Computed values

Within PBEsol on r²SCAN+rVV10 geometries, perovskite BaZrO3 with 1 Al and 1 Nb both substituting for Zr per 8 formula units (lowest arrangement found, stress-free, space group Pm-3m, pseudocubic axes a ≤ b ≤ c) (remark: this method missed its lab check) is found to have an optical permittivity along a of 5.01, an optical permittivity along b of 5.01 and an optical permittivity along c of 5.01.
Pca2₁ Hf0.5Zr0.5O2 with 18.8% Ho on cation sites, compensated by vacancies on 4.69% of O sites (0 GPa, Hf13Zr13Ho6O61 quasirandom supercell, single configuration, single domain, 1-axis on the long axis, 3-axis on the polarization vector as defined from cubic fluorite) was studied in DFT (LDA) (remark: not checked against measurements; the polar phase is strongly distorted; a more distorted form of the stress-free polar phase is lower), where its elastic constant C11 equals 299 GPa, its elastic constant C22 equals 401 GPa, its elastic constant C33 equals 379 GPa, its elastic constant C23 equals 139 GPa, its elastic constant C13 equals 105 GPa and its elastic constant C12 equals 130 GPa.
Within DFT (r2SCAN), a substitutional C impurity at the O site (C_{O}) in hafnium zirconium oxide HfZrO4 in Pc, monoclinic (1Hf+2Zr-coordinated O site (mean 2.11 Å), net spin polarization 0 μB in the 0 charge state and 1 μB in the -1 charge state, -1 state taken in its metastable configuration) (remark: one charge is never the lowest (negative U); a lower electronic state was found; such energies were too low in their lab check) is found to have a vertical photoionization energy (electron release from charge -1) of 3.53 eV.
a-In-Sn-Zn-O (In:Sn:Zn = 1:1:1) containing an H_i defect (S5 (150-atom structural model)) was studied in hybrid DFT (HSE06) (remark: a learned potential made the glass; not checked against measurements; the RPA puts such levels lower in energy), where its transition level below conduction band (+1/-1, between each charge's most stable site, counting only the hydride at -1) equals -1.05 eV and its transition level below conduction band (+1/-1, between each charge's most stable site) equals -0.65 eV.
Within rev-vdW-DF2, SiH2Cl2 adsorbed on Co/Si-terminated CoSi(100) precovered with 1.9 (EtCp) per nm² (1.56 nm² cell) (remark: it may split as it lands) is found to have a net Bader charge on the adsorbate of -0.33 e, a work function change on adsorption of 0.32 eV and a highest harmonic wavenumber of the adsorbate of 2120 cm-1.
Within PBEsol on rescaled r²SCAN geometries, the bound Ar–vacancy pair, with the vacancy on the Si site, in zirconium silicide ZrSi2 in Cmcm, orthorhombic (lowest of the inequivalent Si sites, Ar with 12 Si and 4 Zr neighbours, vacancy formation included, Ar referenced to Ar gas, removed Si to the pure element) (remark: not checked against measurements) is found to have a solution energy (without zero-point energy) of 5.59 eV and a solution energy (with zero-point energy from r2SCAN) of 5.62 eV.
Within hybrid DFT (HSE06), a substitutional Mg impurity at the Ge site (Mg_{Ge}) in Ge4S3Se in P-1, triclinic (chemically ordered alloy, 2i site, 3 S neighbors, mean bond length 2.44 Å) is found to have an only stable charge of 0.00 e.
the reaction WOF4* → WOF3* + F* on Si-terminated tetragonal WSi2(112) precovered with 4.8 CH3 per nm² (1.24 nm² cell) was studied in harmonic transition-state theory on optB88-vdW//rev-vdW-DF2 (remark: the same calculation in rev-vdW-DF2 missed its lab check on clean surfaces' barriers; the layer rearranges into a higher form than its reference, and a lower one may exist; may be too fast, as any rise to the separated fragments isn't counted), where its log10 of the forward rate constant in s⁻¹ (200 °C) equals -0.3, its log10 of the forward rate constant in s⁻¹ (300 °C) equals 1.8, its log10 of the forward rate constant in s⁻¹ (400 °C) equals 3.3 and its log10 of the reaction probability per collision from the gas (300 °C, if the layer doesn't block it) equals -10.0.
Within HSE06 on r²SCAN geometries, an O atom (bonded to 2 In and 2 Zn; 3.60 Å from the defect) at interstitial H (charge +1; as a hydroxyl; nearest metals Zn at 2.3 Å, Zn at 2.5 Å, In at 2.7 Å, In at 2.7 Å and In at 2.7 Å) in amorphous indium zinc oxide with an atomic In:Zn ratio of 1:2 (remark: such values missed their lab check; a learned potential made the glass) is found to have a quadrupole coupling C_Q of ¹⁷O of -3.85 MHz.
the reaction Co(iPr-dad)2(g) + 2/3 Si3H8(g) → CoSi2(s) + 2 iPr-dad(g) + 8/3 H2(g) (iPr-dad: 1,4-diisopropyl-1,4-diazabutadiene) was studied in RPBE//rev-vdW-DF2 (remark: this method missed its lab check, putting depositions too far uphill), where its electronic reaction energy equals -1.81 eV, its reaction free energy with each gas at 1 bar (200 °C) equals -3.79 eV, its reaction free energy with each gas at 1 bar (300 °C) equals -4.16 eV and its reaction free energy with each gas at 1 bar (400 °C) equals -4.53 eV.
Within hybrid DFT (HSE06), Ag on Al's site in α-Al2O3 in R-3c (charge +1, spin 1/2, about C1 symmetry, nucleus: O with 3 Al at 1.83 to 1.94 Å and 1 Ag at 2.07 Å, 2.07 Å from the atom with the most spin) is found to have a principal ¹⁷O hyperfine value (smallest in size) of -21.8 MHz, a principal ¹⁷O hyperfine value (middle in size) of -22.0 MHz, a principal ¹⁷O hyperfine value (largest in size) of -140 MHz and a core-polarization part of the isotropic ¹⁷O hyperfine coupling of 32.5 MHz.
an O vacancy with added N near the interface of amorphous Al2O3 on ZnO(11-20) (0.5 Å into the ZnO from interface 1) was studied in hybrid DFT (HSE06) (remark: one site in one model; the defect moves or rebonds away from this site; includes a wider rearrangement of the stack; an unsure charge correction; its depth differs with its charge; this method missed its lab check), where its transition level above valence band of ZnO (+5/+3) equals 0.67 eV.
Within PBEsol on r²SCAN geometries, Rh diffusing by the vacancy mechanism in intermetallic Ru2Al3 in I4/mmm, tetragonal (Ru sublattice, paired with V_Ru, rich limits at the elemental references or the onset of spontaneous vacancy formation, other compounds not considered) (remark: the same calculation in r2SCAN missed its lab check; an upper bound; diffusion in real samples may be far faster) is found to have an activation energy of diffusion with equilibrium vacancies (Ru-rich) of 5.57 eV and an activation energy of diffusion with equilibrium vacancies (Al-rich) of 3.89 eV.
Within HSE06 (relaxed in HSE06), an interstitial O2 molecule in amorphous Ga-Zn oxide (Ga:Zn = 5:1) (mean over sites beside voids, Fermi level at the conduction band minimum, against O2 gas) (remark: a learned potential made the glass; not checked against measurements, and a related check on crystals missed; without dispersion) is found to have a formation energy (charge 0) of 1.17 eV, a formation energy (charge -1) of 0.03 eV and a formation energy (charge -2) of -0.88 eV.
the aqueous cleavage of the Ga-O bond of [Ga(OH)3-OSi(OH)3]⁻ (a cluster model of a silicate of Ga) by HF with H3O⁺ (3 more waters included explicitly, 1 mol dm⁻³ etchant with its components already associated, metal first takes up the new ligand) was studied in ωB97M-V/SMD//B3LYP-D4 (remark: this method missed its lab check; includes the metal's uptake of water; the metal may hold too few waters; forms with a further bridge, which can be much lower, were left out), where its Gibbs energy of the first transition state relative to the separated reactants (Ga-F forms, 25 °C) equals -26.8 kJ/mol.
the oxidation by aqueous Cl2 of the Si–Si bond in silicon modeled as a Si(SiH3)(OH)2–SiH3 cluster (single-step oxidation in 1 M etchant, 3 extra water molecules treated explicitly) was studied in ωB97M-V/C-PCM//B3LYP-D4 (remark: this method missed its lab check; the change with temperature is unreliable), where its log10 of the Eyring rate per bond in s⁻¹ (80 °C, 1 mol/L of etchant) equals 0.6.